Computed values

amorphous Ga-Zn oxide (Ga:Zn = 5:1), Ga atom (bonded to 5 O; 3.99 Å from the defect) at interstitial H (charge -1; as a hydroxyl; nearest metals Ga at 2.4 Å, Ga at 2.5 Å, Ga at 2.9 Å, Ga at 3.0 Å and Ga at 3.2 Å) / r2SCAN meta-GGA (remark: not checked against measurements; a learned potential made the glass; metals trap two of the electrons; includes a lasting rearrangement of the glass; without the cell's charged background, about 0.2 eV higher per unit of positive charge; with the core hole its sign may differ) / initial-state Ga 1s binding-energy shift (relative to its element's mean in the defect-free film): 0.00 eV / initial-state Ga 1s binding-energy shift (relative to the same atom without the defect): 0.01 eV
ZnInGaO4 (indium gallium zinc oxide) in #160, gold incorporated on the indium sublattice, ordered model, q = 0, orientational average / PBEsol (partly with r²SCAN force constants) + T-matrix and Boltzmann transport (remark: the same calculation in r2SCAN missed its lab check; the real, disordered material conducts heat much less well) / threshold defect concentration (lowering the lattice thermal conductivity at 300 K by 10%): 5.9e+19 cm⁻³
free-standing fluorite-type CeO2 (Fm-3m) nanosheet with (111) faces and 6 cation layers, 1×2 cell, bare, 1 Zr_Ce per 102 Å² cell, dopants in the outermost cation layer / one-shot HSE06 on r²SCAN+rVV10 orbitals and geometries (remark: not checked against measurements) / solution energy (taking up monoclinic ZrO2 and giving off fluorite CeO2): 0.846 eV per Zr
dried amorphous SiO2, with strained, exposed Si and 1.4 free OH per nm², Si atom (bonded to 4 O) of intact adsorbed Si(OEt)4, coverage 0.69 per nm² / r²SCAN ΔSCF on r²SCAN+rVV10 geometries (remark: not checked against measurements; one small patch, and a learned potential made the glass; the surface is metastable, as it has a lower form; at best metastable, as a reacted form is lower) / core-level Si 2p3/2 binding-energy shift (relative to Si bonded to 4 O in gaseous Si(OEt)4): 1.50 eV / initial-state part of the Si 2p3/2 shift (relative to Si bonded to 4 O in gaseous Si(OEt)4): 2.17 eV / final-state (screening) part of the Si 2p3/2 shift (relative to Si bonded to 4 O in gaseous Si(OEt)4): -0.67 eV
amorphous In-Ga-Zn oxide (In:Ga:Zn = 2:3:1), Ga atom (bonded to 4 O; 3.87 Å from the defect) at interstitial H (charge -1; as H on metal; nearest metals In at 1.8 Å, Zn at 1.9 Å, Ga at 2.3 Å, In at 2.6 Å and In at 3.5 Å) / r2SCAN meta-GGA (remark: such values missed their lab check; a learned potential made the glass; usually not the lowest form at this charge; includes a lasting rearrangement of the glass) / quadrupole coupling C_Q of ⁷¹Ga: 16.3 MHz / field-gradient asymmetry η: 0.37
clean GaN(000-1)-(2×2) surface with Ga adatoms, neutral Sb atom on N's site, cell cross-section 1.05 nm² parallel to the surface / r²SCAN+rVV10 / mean length of the Sb atom's bonds to the host (in the top atomic layer (a site that bears an adatom)): 2.72 Å / mean length of the Sb atom's bonds to the host (in the top atomic layer (a threefold site)): 2.62 Å / mean length of the Sb atom's bonds to the host (in the third atomic layer): 2.47 Å / mean length of the Sb atom's bonds to the host (in the fifth atomic layer): 2.38 Å
short-circuited Ru(0001)/Pca2_1-HfO2(111)/Ru(0001) heterostructure, 6 cation planes thick, hcp Ru strained to fit the film, abrupt single-domain model, polarization counted from cubic fluorite, with 1 O removed for each outermost cation at its top interface, polarized away from the top interface / PBEsol on r²SCAN+rVV10 geometries (remark: not checked against measurements) / out-of-plane electric field in the film (negative if it opposes the polarization): 2.6 MV/cm
Si adatom on a freestanding 1T-phase PtSe2 monolayer / r²SCAN+rVV10 + SOC (remark: the same atoms are lower as another defect; such values missed their lab check) / transition level above valence band (+2/+1): -0.91 eV / transition level below conduction band (+2/+1): 2.30 eV / transition level relative to the vacuum level (+2/+1): -6.66 eV / transition level above valence band (+1/0): -0.25 eV / transition level below conduction band (+1/0): 1.64 eV / transition level relative to the vacuum level (+1/0): -6.00 eV
Hf2Si2O5N2 glass, reaction Si-N + H2 → Si-H + H-N of one molecule with one Si-N bond, at one 1.68 Å bond picked as typical, with the attacked Si bonded to 2 O and 2 N, and the leaving N to 2 Si and 1 Hf at angles of 126° and 134° to the bond / PBE0-D3(BJ) on r²SCAN+rVV10 geometries (remark: barely checked against measurements; a learned potential made the glass; probably about 0.2 eV too low, to judge by coupled cluster on molecules; the search is unsure in glasses with a metal; the attacked bond doesn't fully break; a higher saddle may lie on the way) / transition-state energy (relative to the free gas and the empty glass): 2.68 eV / activation barrier (from the molecule's lowest state beside the bond): 1.84 eV
rutile SnO2 in P42/mnm, Al on Sn's site next to Ga on Sn's site, charge -1, spin 1/2, about Cs symmetry, nucleus: Ga with 6 O at 1.95 to 2.23 Å, part of the defect, 2.23 Å from the atom with the most spin / HSE06 hybrid DFT (remark: the isotropic part lacks core polarization) / isotropic ⁶⁹Ga hyperfine coupling a: -28.6 MHz / axial ⁶⁹Ga hyperfine coupling b (A∥ = a + 2b): -0.54 MHz
tetragonal BaTiO3 in P4mm, Sc on Ba's site / DD-RSH-CAM (remark: the perfect host is probably unstable at 0 K) / distance from the Sc atom to its nearest neighbour, O (charge +1): 2.04 Å / displacement of the Sc atom from the lattice site (charge +1): 0.94 Å / distance from the Sc atom to its nearest neighbour, O (charge 0): 2.03 Å / displacement of the Sc atom from the lattice site (charge 0): 0.91 Å
bare AlN(10-10), O atom (in C6O5W; bonded to C, and to Al of the surface; O-C 1.21 Å, O-surface Al 1.94 Å) of reacted W(CO)6 (split into C6O5W (on Al and N) and O (on Al)), coverage 1.08 per nm² / PBEsol ΔSCF on r²SCAN+rVV10 geometries (remark: its lab check passed, but had no case like this; other products may be lower) / core-level O 1s binding energy (from the vacuum level of the adsorbate-free surface, calibrated to one measured line): 538.01 eV
N on O's site near the interface of amorphous Al2O3 on β-Ga2O3(-201), β-Ga2O3, d = 5.9 Å from interface 1 / HSE06 hybrid DFT (remark: one site in one model; this method missed its lab check) / transition level above valence band of β-Ga2O3 (+1/0): 1.09 eV / transition level above valence band of β-Ga2O3 (0/-1): 1.67 eV
solid Sr(C13H22N)2 (C13H22N has SMILES Cc1c(C)c(CCN(C)C)[c-](C)c1C), molecular crystal, R-3c symmetry, primitive-cell Z = 6, hypothetical structure with the Ba analogue as template / rev-vdW-DF2 (remark: this method missed its lab check on differences between like compounds; this functional's sublimation energies depend on the pseudopotentials) / static sublimation energy (no vibrations): 159.6 kJ/mol / sublimation enthalpy at 298 K (estimated as the static energy minus 2RT): 154.6 kJ/mol / energy to separate the crystal into unrelaxed molecules: 163.8 kJ/mol / energy change of a free molecule on relaxing from its shape in the crystal: -4.2 kJ/mol
amorphous In-Ga oxide (In:Ga = 1:1), O atom (bonded to 3 Ga; 2.49 Å from the defect) at interstitial H (charge -1; as H on metal; nearest metals Ga at 1.7 Å, In at 1.9 Å, Ga at 2.9 Å, Ga at 3.0 Å and In at 3.5 Å) / r2SCAN meta-GGA (remark: not checked against measurements; a learned potential made the glass; usually not the lowest form at this charge; without the cell's charged background, about 0.2 eV higher per unit of positive charge; with the core hole its sign may differ) / initial-state O 1s binding-energy shift (relative to its element's mean in the defect-free film): -0.17 eV / initial-state O 1s binding-energy shift (relative to the same atom without the defect): -0.28 eV
a free-standing (001) film of 6 cation layers cut from polar orthorhombic (Pca21) ZrO2, polar axis c, 1×2 cell, with 1 × (OH⁻ added on the positive face and H⁺ added on the negative face) per 53 Å² cell / r²SCAN on r²SCAN+rVV10 geometries (remark: not checked against measurements; includes the effect of the field from its faces' net charge; rough, as the bare film leaves this phase) / energy change from the bare film (per pair of charges put on the faces, taking up H2O, negative if favorable): 0.139 eV